First-principles data

According to SevenNet-0 (machine-learned potential), orthorhombic TaOTe (space group #65) (remark: doubtful: it relaxed to a cell whose proportions differ from the given one's by over 8%) has a bulk elastic modulus of 133 GPa.

According to MACE-MPA-0 (machine-learned potential), orthorhombic PtNiCu2 (space group #25) has a bulk elastic modulus of 168 GPa.

According to SevenNet-l3i5 (machine-learned potential), trigonal Al4TiC4 (space group #164) has a bulk elastic modulus of 168 GPa.

According to SevenNet-l3i5 (machine-learned potential), PdNi (space group Imma) has a bulk elastic modulus of 168 GPa.

At the DFT (PBE) level, RuO2 (space group P42/mnm) shows a bulk elastic modulus of 256 GPa. Measurements on RuO2 (P42/mnm) find a bulk modulus of 270 GPa.

According to DFT (PBEsol), LuYTa2O8 (space group C2) (on the lattice of LaYTa2O8) has a bulk elastic modulus of 117 GPa.

According to DFT (PBE), trigonal Te (space group P3121) has a bulk elastic modulus of 21 GPa. Measurements on it find a bulk modulus of 23 GPa (measurement temperature between 1 and 300 K).

According to PET-OMat-S (machine-learned potential), trigonal FeMo2 (space group #164) (P-3m1 chemical order, 67% hetero-pairs) has a bulk elastic modulus of 208 GPa.

At the PET-MAD-S 1.6 (machine-learned potential) level, hexagonal Na6SbBi (space group #187) shows a bulk elastic modulus of 20 GPa.

At the SevenNet-l3i5 (machine-learned potential) level, tetragonal PdCoGaAl (space group #99) shows a bulk elastic modulus of 181 GPa.

According to PET-OMat-S (machine-learned potential), tetragonal Fe5Co3Mn2 (space group #123) has a bulk elastic modulus of 194 GPa.

According to SevenNet-0 (machine-learned potential), rutile NbO2 has a bulk elastic modulus of 222 GPa. When NbO2 (phase not stated) is measured, the bulk modulus is 236 GPa (298 K, adiabatic).